| Compound | Space group | System | Functional | Remark | Result |
|---|---|---|---|---|---|
| Zr5AlSb3(10-11) surface | P6_3/mcm, hexagonal | outermost layer Zr, subsurface Al and, on the other side, outermost layer Sb, subsurface Zr | DFT-r2SCAN | - | average surface energy 1.52 J/m²; average tensile surface stress (τ_11 + τ_22)/2 1.3 N/m |
| InGaZnO4 | P2/m, monoclinic | N at the O position next to a F interstitial, alloy with ordered site occupancy | DFT-HSE06 | N_O–F_i(+2) can rearrange into a lower defect; N_O–F_i(+1) can rearrange into a lower defect; the host may rearrange around N_O–F_i(+1); N_O–F_i can rearrange into a lower defect | trap level E_t − E_v (2+/+) 0.04 eV; trap depth E_c − E_t (2+/+) 2.94 eV |
| Ta5NbC6 | C2/m | (10-1) surface, ending in Ta5NbC6 over Ta5NbC6 | DFT-r2SCAN | - | out-of-plane displacement of outer carbon atoms (positive away from the slab centre) 0.06 Å; out-of-plane displacement of outer tantalum atoms (positive away from the slab centre) -0.13 Å; out-of-plane displacement of outer niobium atoms (positive away from the slab centre) -0.13 Å |
| HfxMo1−xO2 (x = 0.875) | P2_1/c, monoclinic | configurationally random alloy | DFT-HSE06 | - | theoretical band gap 3.10 eV |
| Y3IrO6 | R-3, rhombohedral | O self-interstitial | DFT-HSE06 | further charges may be stable | trap level E_t − E_v (0/-) 0.94 eV; trap depth E_c − E_t (0/-) 2.91 eV; trap level E_t − E_v (-/2-) 1.01 eV; trap depth E_c − E_t (-/2-) 2.85 eV |
| CeN(1 1 1) surface | Fm-3m, cubic | outermost layer N, subsurface Ce and, on the other side, outermost layer Ce, subsurface N | DFT-r2SCAN | - | average surface energy 1.87 J/m²; average tensile surface stress (τ_11 + τ_22)/2 -2.1 N/m |
| CdxZn1−xSe (x = 0.364) | P6_3mc, hexagonal | configurationally random alloy | r2SCAN+rVV10 | - | volume 24.4 Å³/atom |
| BaZnCl4 | Pbcn | (001) surface, ending in Cl over Cl and BaZn | r2SCAN+rVV10 | - | azimuthally averaged tensile surface stress 0.4 N/m |
| C | Fd-3m, cubic | O substitutional next to a Sn substitutional | DFT-r2SCAN | - | trap level E_t − E_v (2+/+) -0.43 eV; trap level E_t − E_v (+/0) 1.13 eV; trap level E_t − E_v (0/-) 2.74 eV; trap level E_t − E_v (-/2-) 3.83 eV |
| CdGa4Sb4Se | R3m, rhombohedral | C at the Sb position, Wyckoff position 3a (0, 0, 0.75) | DFT-HSE06 | - | trap level E_t − E_v (0/-) 0.03 eV; trap depth E_c − E_t (0/-) 0.77 eV |
| PrRe4Si2(0 0 1) surface | Cmmm, orthorhombic | outermost layer Re2Si2, subsurface PrRe2 | DFT-r2SCAN | - | workfunction 4.98 eV |
| V2SiO4(0 1 0) surface | Pnma, orthorhombic | outermost layer half a layer of V, subsurface O | r2SCAN+U | - | γ_surf 1.61 J/m² |
| Bi2Te2.667Se0.333 | R-3m, rhombohedral | configurationally random alloy | r2SCAN+rVV10 | - | formation energy -0.28 eV/atom |
| BiZn2VO6(0 1 0) surface | P-1, triclinic | outermost layer ZnO, subsurface O, from the bulk band edges | DFT-r2SCAN | - | electron affinity (EA) 3.69 eV |
| Mn2VF6 | P42/mnm | neutral F vacancy, site 4f at 0.3 0.3 0, F-rich | r2SCAN+U | - | E_f 6.01 eV |
| ordered ZnSe0.875S0.125(1 0 0) surface | F-43m, cubic | outermost layer half a layer of Zn, subsurface Se3S, from the bulk band edges | DFT-r2SCAN | - | ionization energy 5.63 eV |